Computed values

Within r²SCAN molecular dynamics, the recoil ejection of H from the surface of (110)-oriented Si slab with one Si-H bond per top atom, to which 3.2 HCl per nm² is then added (kick along the outward normal to the H atom, which has 1 H-Si bond to the surface and lies 0.97 Å below the highest atom, 1.25 nm² cell at 0 K, one trajectory after a recoil of 4.168 eV) is found to have a largest force drawing H back toward the surface of 3.00 eV/Å, an upward shift of the hydrogen atom where the force is largest of 1.15 Å, an exit angle relative to the surface normal as the hydrogen breaks free of 40 deg, an E_kin,∥(H) on clearing the surface of 0.10 eV, a slab kinetic energy at the moment of H escape of 0.10 eV and a max atomic displacement (slab atoms, at the time of H escape) of 0.22 Å.